First-principles data

1. CdI2-type HfSe2, (0001) plane strained biaxially by -0.5%: PET-OMat-S+D3(BJ) (machine-learned potential) E(ε) − E(0) 0.520 meV atom⁻¹, average in-plane stress (tensile positive) -0.713 GPa
2. ordered In0.5Al0.5P0.5As0.5 in R3m, no. 160, at the lattice parameters of InGaPAs: PET-OMat-S (machine-learned potential) lowest zone-centre optic mode frequency (negative when imaginary) 68.70 1/cm
3. Ni6PtFe in Pmm2, no. 25, (001) plane strained biaxially by -0.5%: EAM (force field) volume 11 Å³ per atom
4. Co7Zr4Ge6 in Im-3m, no. 229, +3% [001] uniaxial strain: PBE density of states N(E) averaged over approximately EF ± 0.4 eV 0.562 states/eV per atom, E(ε) − E(0) 8.057 meV atom⁻¹, uniaxial stress σ (positive in tension) 5.979 GPa